Computed values

(2×1) dimer reconstruction of silicon (100) bearing one chemisorbed hydrogen atom on each dimer atom, reaction Si-H* + Ta(OEt)5 → Si-Ta(OEt)4* + EtOH (ligand exchange on a hydrogen-ended surface), computational cell spanning 1.18 nm^2
functional: rev-vdW-DF2//r²SCAN+rVV10
remark: not checked against measurements
overall Ea (max. rise from any state to a later state, incl. desorption): 1.14 eV

gas-phase ion-pair formation e⁻ + V(vinyl)4 → V(vinyl)3⁺ (rearranged) + C2H3⁻ + e⁻
functional: B2GP-PLYP-D3(BJ)//ωB97X-D3(BJ)
remark: not checked against measurements
thermochemical threshold Eth(0 K): 8.05 eV

hexagonal GaN, As_N–P_N, spin-1/2 center with charge +1 and roughly C1 symmetry
functional: DD-PBE0 on HSE06 geometries
total spin population on the As atoms: 0.29 electrons
total spin population on the Ga atoms: 0.20 electrons
total spin population on the N atoms: 0.26 electrons
total spin population on the P atoms: 0.25 electrons

gold (100) surface, bare before adsorption, with 8.9 × 10¹⁴ H atoms/cm² adsorbed, removal of one surface atom as Au(g), in-plane supercell area: 1.34 nm2
functional: r²SCAN+rVV10
remark: not checked against measurements; an upper bound
energy cost of removal at the easiest site found, with any ligands abstracted from the surface: 4.33 eV

exit-channel complex of the gas-phase Nb(CH3)3Cl2 + BH3 → NbH(CH3)2Cl2 + BH2CH3 ligand exchange, spin-zero state
functional: PBE0-D3(BJ)//ωB97X-D3(BJ)
remark: not checked against measurements
enthalpy relative to the separated reactants at 298 K: -165.2 kJ mol⁻¹

ordered In0.5Al0.5P (P-4m2, #115), As_i defect
functional: DD-RSH-CAM
remark: a lower state may be missing; a charge may not be stable; this method missed its lab check
(+3/+1) CTL above the VBM: 0.14 eV
(+3/+1) CTL below the CBM: 2.24 eV

Mo1 Si2 (I4/mmm, #139), freestanding (110) thin film (t = 2.94 nm), slab of 13 atomic layers, ordered F adlayer (5.6 atoms/nm²) on the top surface, 300 K, transport along [1-10]
functional: PBEsol on rescaled r²SCAN geometries
remark: not checked against measurements
ballistic conductance per unit width: 8.35 G₀/nm
area-normalized ballistic conductance: 0.220 ×10¹⁵ S/m²
ballistic G/A as a fraction of the bulk value: 1.81
conductivity relative to bulk at the same constant relaxation time: 1.31
ballistic conductance normalized to the clean-film value in the same crystallographic direction: 0.902

monoclinic HfO2 (P21/c, #14), Sn_Hf–Cu_i, charge -1, atom: O with 2 Hf at 1.97 to 2.10 Å and 1 Sn at 2.22 Å, 2.2 Å from the defect
functional: r²SCAN
net Bader charge on O in the ground state: -1.29 e
O Bader charge variation ΔQ with respect to the perfect lattice: 0.01 e

gallium zinc oxide (amorphous, 1 Ga per 5 Zn), Ga atom (bonded to 4 O at 1.82 to 1.90 Å), quenched sample no. 7, free of defects
functional: r²SCAN with semicore states
remark: such values missed their lab check; a learned potential made the glass
⁷¹Ga NMR quadrupolar coupling parameter C_Q: 7.3 MHz

gaseous GeH(GeH3), name: (germyl)hydridogermanium
functional: binary-encounter-Bethe (BEB) theory on G0W0 levels//ωB97X-D3(BJ)
remark: not checked against measurements
electron-impact TICS at 10 eV: 0.361 Å²
electron-impact TICS at 12 eV: 1.18 Å²
electron-impact TICS at 15 eV: 3.08 Å²
electron-impact TICS at 20 eV: 5.68 Å²
electron-impact TICS at 30 eV: 8.64 Å²
electron-impact TICS at 50 eV: 9.98 Å²

solid tungsten formation via WBr5(g) + 5/2 HCHO(g) → W(s) + 5/2 CO(g) + 5 HBr(g)
functional: r²SCAN+rVV10//rev-vdW-DF2
remark: this method missed its lab check, putting depositions too far uphill
ZPE-uncorrected reaction energy (electronic energies only): 2.14 eV
Gibbs free energy change at 200 °C for gaseous reactants and products each at 1 bar: -0.89 eV
Gibbs free energy change at 300 °C for gaseous reactants and products each at 1 bar: -1.42 eV
Gibbs free energy change at 400 °C for gaseous reactants and products each at 1 bar: -1.94 eV

thermal ALD of NiSi on Ni/Si-terminated NiSi(010) (axes b < a < c) from NiCp2, then SiH4, then H2, doses: 10 Pa for 2 s then 100 Pa for 10 s then 100 Pa for 10 s, with 5 s purges
functional: a mean-field microkinetic model on r²SCAN+rVV10//rev-vdW-DF2 (worse than guessing on published processes)
remark: this model missed its lab check; growth from the precursor alone may be false; the model has no sink for the precursor's carbon, so any that stays limits growth; no growth of NiSi, with solid SiC favoured; that may be false, as this functional puts deposition too far uphill; not yet steady; a gap in growth may be false, as a full layer can jam in the model
net GPC (Ni, 200 °C): 0.00 atoms/nm²
net GPC (Si, 200 °C): 0.00 atoms/nm²
net GPC (Ni, 300 °C): 0.022 atoms/nm²
net GPC (Si, 300 °C): 0.044 atoms/nm²

the reaction CH2C* → CH2* + C* on Al/Cu-terminated θ-CuAl2(101)
functional: r²SCAN+rVV10//rev-vdW-DF2
remark: not checked against measurements; the surface itself rearranges
energy change of the surface reaction, each species adsorbed on its own: 0.37 eV

hafnon (HfSiO4), F_O–P_Si, charge +1, spin 1/2, about Cs symmetry, nucleus: O with 1 Si at 1.65 Å and 2 Hf at 2.16 to 2.24 Å, 2.57 Å from the atom with the most spin
functional: PBEsol on HSE06 geometries
remark: this charge is never the stable one
isotropic ¹⁷O hyperfine constant A_iso: -31.9 MHz
uniaxial hyperfine constant b of the oxygen-17 nucleus (A∥ = a + 2b): -9.90 MHz
oxygen-17 quadrupole coupling constant (QCC): 2.95 MHz
Voronoi spin population of the atom: 0.069 electrons

amorphous multicomponent oxide with In, Ga and Zn cations in a mole ratio of 3:1:1, O atom (bonded to 3 In; 3.32 Å from the defect) at an O vacancy (charge +2; the missing O was bonded to 2 In and 1 Ga; nearest metals Ga at 2.1 Å, In at 2.2 Å, In at 2.3 Å, In at 3.2 Å and Zn at 3.3 Å)
functional: HSE06 on r²SCAN geometries
remark: such values missed their lab check; a learned potential made the glass; includes a lasting rearrangement of the glass; the sign means little, as η is near 1
C_Q(¹⁷O): 4.17 MHz

porous OSG (SiCOH) network of composition Si27C18O45H54 with three Si atoms for every two methyl groups, reaction Si-CH3 + HBr → Si-Br + CH4 of one molecule with one Si-CH3 bond, a single 1.84 Å bond, picked for its low product energy, between the attacked Si (bound to 3 O, 1 C) and the leaving C (bound to 3 H, 1 Si, angles to the bond 110°, 111°, 111°)
functional: PBE0-D3(BJ) on r²SCAN+rVV10 geometries
remark: not checked against measurements; the glass is a bond-switching model
pre-reactive complex energy relative to the separated reactants (free molecule and empty glass): -0.26 eV

indium gallium oxide (amorphous, 2 In per 1 Ga), In atom (bonded to 6 O; to 5 O without the defect; 2.59 Å from the defect) at interstitial H (charge -1; as a hydroxyl; nearest metals Ga at 2.4 Å, In at 2.6 Å, Ga at 2.8 Å, In at 3.0 Å and In at 3.1 Å)
functional: HSE06 on r²SCAN geometries
remark: such values missed their lab check, which had only other elements; a learned potential made the glass; metals trap two of the electrons, and in HSE06 such forms are almost never as stable as charge +1; the sign means little, as η is near 1
¹¹⁵In quadrupolar coupling constant C_Q: 179 MHz

OH-terminated amorphous SiO2 (4.1 OH nm⁻²), C atom (in CH5OSi; bonded to 3 H and Si) of the adsorbed product of the step O-SiHMe(OEt)* + H2O → O-SiHMe(OH)* + EtOH (earlier: SiHMe(OEt)2 binds at O-H and loses OEt as EtOH), θ = 0.69 nm⁻²
functional: r²SCAN ΔSCF on r²SCAN+rVV10 geometries
remark: its lab check passed, but had no case like this; one small patch, and a learned potential made the glass; the surface is metastable, as it has a lower form; the product may have lower forms
C 1s binding energy (referenced to the vacuum level of the adsorbate-free surface, calibrated to one measured line): 290.13 eV

zinc-blende GaAs (F-43m), N on As's site next to O on As's site, charge 0, spin 1/2, about Cs symmetry, nucleus: As with 4 Ga at 2.44 to 2.55 Å, 2.55 Å from the atom with the most spin, mean of 2 alike
functional: PBEsol on HSE06 geometries
remark: this charge is never the stable one
⁷⁵As NQCC: 31.1 MHz
Voronoi spin population of the atom: 0.067 electrons

Si4O5N2 with an amorphous structure, reaction Si-N + HCl → Si-Cl + H-N of one molecule with one Si-N bond, one representative 1.73 Å bond, attacked Si coordinated by 2 O and 2 N, leaving N by 3 Si at 123° and 125° to that bond
functional: PBE0-D3(BJ) on r²SCAN+rVV10 geometries
remark: barely checked against measurements; a learned potential made the glass; probably about 0.2 eV too low, to judge by coupled cluster on molecules; the attacked bond doesn't fully break; a higher saddle may lie on the way
TS energy (relative to the isolated molecule and bare glass): 1.15 eV
reaction barrier measured from the molecule's most stable state beside the bond: 0.76 eV

ordered Hf0.5Zr0.5O2 (Pc, #7), Si_Hf–O_i, polar orthorhombic phase, Hf and Zr in alternate (001) planes, charge -1, spin 1/2, about C1 symmetry, nucleus: Zr with 8 O at 2.10 to 2.39 Å, 2.14 Å from the atom with the most spin
functional: PBEsol on HSE06 geometries
remark: this charge is never the stable one; the sign means little, as η is near 1
CQ(⁹¹Zr): 36.7 MHz

Ni2Si (Pnma), Pd on Ni's site, the lowest of the inequivalent sites
functional: RPBE on r²SCAN geometries
remark: not checked against measurements
defect formation energy of dissolved Pd, chemical potentials fixed by bulk Pd and bulk Ni: 0.12 eV

gallium zinc oxide (amorphous, 5 Ga per 1 Zn), Ga atom (neighbours O at 1.83, 1.83, 1.84 and 1.85 Å; nearest metal Ga at 2.79 Å; 3.03 Å from the defect) at interstitial H (charge +1; as a hydroxyl; nearest metals Ga at 2.4 Å, Ga at 2.5 Å, Ga at 2.9 Å, Ga at 3.0 Å and Ga at 3.0 Å)
functional: HSE06 on r²SCAN geometries
remark: such values missed their lab check; a learned potential made the glass
⁷¹Ga NMR quadrupolar coupling parameter C_Q: -15.7 MHz
η (EFG): 0.81

[Hg(C2H3O2)(OH)(H2O)2](aq), distorted seesaw, singlet, ligand bound by 1 carboxyl O; ligand, in any protonation state: acetate
functional: B3LYP-D4/C-PCM with no outer waters
O-H bond distance (most positive H): 0.970 Å
ZPVE: 283.3 kJ mol⁻¹
CN of Hg: 4